First-principles data

crystal	space group	system	functional	remark	result
InSiTe3	P-31m	Na on Si's site	the study of a defect in DD-RSH-CAM (with r2SCAN+rVV10's lattice and size correction)	-	donor level below the CBM (DD-RSH-CAM) 0.45 eV; E_A − E_VBM of the defect (DD-RSH-CAM) 0.61 eV; depth of the deepest CTL from the closest band edge (DD-RSH-CAM functional) 0.45 eV
rhombohedral AuOCl	R-3, rhombohedral	-	r2SCAN+rVV10	-	theoretical energy band gap 1.35 eV
orthorhombic AgSbTe	Pnma, orthorhombic	-	r2SCAN	-	shear modulus G 11 GPa; E-modulus 29 GPa
orthorhombic ordered Sb2Se1.5S1.5	Pmc21, orthorhombic	-	r2SCAN+rVV10	-	total magnetic moment per atom 0.00 Bohr magnetons per atom
hexagonal CrN2	P63/mmc, hexagonal	Mg_i	r2SCAN	may include the filling of a band	insertion voltage V_ins (one Mg atom added) -3.18 V
GdBN2	R-3c	-	r2SCAN+rVV10	-	effective mass of electrons 0.64 mₑ
triclinic Y36CrW5O72	P-1, triclinic	-	r2SCAN	-	formation energy -3.58 eV atom⁻¹
orthorhombic MgCoSi2 (041)	Cmcm, orthorhombic	-	RPBE	-	CO adsorption energy (RPBE) -1.24 eV